Within r²SCAN+rVV10, a single tungsten atom on the (100) face of platinum (remark: this method missed its lab check on metal adatoms; a lower site may have been missed; the adatom is metastable, as it's lower once it enters or rearranges the surface) is found to have an adsorption energy referenced to the isolated gas-phase atom (negative if bound) of -7.987 eV. Within RPBE, an isolated W adatom on Ru(0001) whose top layer contains Ag at a fraction of 1/4 (remark: the same calculation in r2SCAN+rVV10 missed its lab check on metal adatoms; the added element's arrangement is assumed) is found to have an adsorption energy referenced to the isolated gas-phase atom (negative if bound) of -6.651 eV. Within GGA-PBEsol, a single cobalt atom on the (110) face of silver (remark: the same calculation in r2SCAN+rVV10 missed its lab check on metal adatoms; the adatom is metastable, as it's lower once it enters or rearranges the surface) is found to have an adsorption energy referenced to the isolated gas-phase atom (negative if bound) of -3.526 eV. Within RPBE, an isolated Mo adatom on Al(111) whose top layer contains Zn at a fraction of 1/4 (remark: the same calculation in r2SCAN+rVV10 missed its lab check on metal adatoms; the adatom is metastable, as it's lower once it enters or rearranges the surface; the adatom is partly embedded, or the surface buckles under it; functionals disagree on its spin; the added element's arrangement is assumed) is found to have an adsorption energy referenced to the isolated gas-phase atom (negative if bound) of -2.907 eV.